Within PBEsol on rescaled r²SCAN geometries, a free-standing 1.78 nm thick (110) film of Mo [Im-3m] (8 atomic layers, with 7.1 F atoms/nm² adsorbed in an ordered layer on the top face) (remark: this method missed its lab check on elements' work functions) is found to have an electron work function W, mean of the top and bottom sides of 4.93 eV.
Within RPBE on rescaled r²SCAN geometries, an isolated [110] nanowire with a diameter of 0.58 nm, made of tetragonal MoSi2 [I4/mmm] (Mo3Si6 per period, 9 atoms in total) (remark: this method missed its lab check on elements' work functions; partly reconstructed from the ideal cut; counted from a Fermi level inside its gap) is found to have a work function of 4.59 eV.
Within rev-vdW-DF2//r²SCAN+rVV10, initially bare Al(111), after adsorbing 4.8 N per nm² (0.83 nm² cell) (remark: a rebuilt layer, which a real surface needn't reach; r2SCAN+rVV10 missed its lab check on level shifts) is found to have a work function of 4.19 eV and a work function change upon surface modification of -0.05 eV.
Mo on Re(0001) in pseudomorphic registry (overlayer coverage Θ = 1 monolayer) was studied in r²SCAN+rVV10, where its work function equals 5.15 eV, its minimum interatomic distance between the first monolayer and substrate Re equals 2.76 Å, its mean Bader charge per first-layer atom equals 0.13 e, its size of the outermost atomic layer's Hirshfeld spin moment, per atom equals 0.00 μ_B and its d-band center of the top layer relative to the Fermi level equals 0.09 eV.
an adlayer of CH3CH(CH3)O on Si-terminated C49-TiSi2(021) (axes a < c < b) (1.36 nm² cell) was studied in rev-vdW-DF2 (remark: a forced packing, past saturation; lies above a mixture of thinner and denser layers in rev-vdW-DF2), where its Φ(θ = 6.6 nm⁻²) equals 3.26 eV and its adsorbate Bader charge, averaged over the adlayer, at 6.6 adsorbates/nm² equals -0.84 e.
EtCp/Ru(10-15) (A = 1.69 nm²) was studied in rev-vdW-DF2, where its Φ(θ = 0.6 nm⁻²) equals 4.40 eV, its adsorbate Bader charge, averaged over the adlayer, at 0.6 adsorbates/nm² equals -0.24 e, its Φ(θ = 1.2 nm⁻²) equals 3.96 eV, its adsorbate Bader charge, averaged over the adlayer, at 1.2 adsorbates/nm² equals -0.35 e, its Φ(θ = 1.8 nm⁻²) equals 3.80 eV and its adsorbate Bader charge, averaged over the adlayer, at 1.8 adsorbates/nm² equals -0.36 e.
Within rev-vdW-DF2, isolated Cr atom on substrate-free 1H-TaS2 single layer with a through-thickness S divacancy, one S atom missing from each face at the same lateral site (as-landed position, N_sheet = 46 with PBC) is found to have a work function on the side with the atom of 5.60 eV.
A freestanding 0.8 nm thick membrane with (100) surface orientation, made of tetragonal Al2Cu [I4/mcm] (8 atomic planes, both surfaces truncated at the Al plane 1.09 Å above the next Al plane) was studied in RPBE on rescaled r²SCAN geometries (remark: this method missed its lab check on elements' work functions), where its work function equals 4.26 eV.